Calculated properties

HSE06 predicts that Ag2Cl6KP in R3 ((0001) in-plane biaxial strain of +3%) has a lattice constant a of 7.552 Å, a lattice constant c of 19.64 Å, a density of 2.561 g/cm³, a mean distance to the nearest neighbour of 2.417 Å, a shortest distance from Ag to its first shell of neighbours of 2.510 Å and a longest distance from Ag to its first shell of neighbours of 3.386 Å.
GGA-PBEsol gives HfRh5 in Cmmm a density of states within about 0.2 eV of the Fermi level of 1.123 states/eV per atom.
GGA-PBEsol predicts that F6HfV in I4/mmm has a formation energy of -3.3 eV per atom.
M06-SX predicts that Si4H8N2S2 in C2/c has a calculated smallest direct gap of 5.144 eV.
EAM (force field) gives AlPt2 in Pnma ((010) in-plane biaxial strain of +1.2%) (remark: doubtful: it relaxed to a cell whose proportions differ from the given one's by over 8%) a volume of 15 Å³ per atom.
r²SCAN+D3(BJ) gives AgGaP2S5Se in P1 a formation energy of -0.4 eV per atom.
r²SCAN+SOC predicts that Bi2HgSn in P4/mmm (remark: doubtful: it includes the strain energy of another functional's geometry) has an energy relative to the Fm-3m order of -1.946 meV/atom.
PET-OMat-S (machine-learned potential) gives Hg4Sn4S2Te5Se in P2/m a lowest optical phonon at the zone centre (negative if imaginary) of -56.74 cm⁻¹.
HSE06 predicts that Gd3Pb7 in Cmmm has a calculated band gap of 0.0 eV.
HSE06 predicts that Ba2Cu3FeGa10 in Cm has a calculated band gap of 0.0 eV.
AM05 predicts that C6K2N6Pt in P-31m (remark: doubtful: it includes the strain energy of another functional's geometry) has a formation energy of 0.1 eV per atom.
GGA-PBEsol gives NiV2 in I4/mmm (remark: without LO-TO splitting) a highest zone-center phonon frequency of 298 cm⁻¹.
OFR2 predicts that Ag2Nb in P6/mmm has a formation energy of 0.2 eV per atom.
OFR2 predicts that ε-Cu3Sn in Pmmn has a density of states within about 0.2 eV of the Fermi level of 0.272 states/eV per atom.
PET-OMat-S (machine-learned potential) gives I6KMnSnTl in R3 an elastic constant C44 of 6.23 GPa, a Poisson's ratio (Hill average) of 0.357, a longitudinal speed of sound in a polycrystal of 2.287 km/s, a transverse speed of sound in a polycrystal of 1.078 km/s and an elastic Debye temperature of 104.0 K.
MACE-MPA-0 (machine-learned potential) gives FeGeRe in P6_3/mmc a lowest optical phonon at the zone centre (negative if imaginary) of -71.09 cm⁻¹.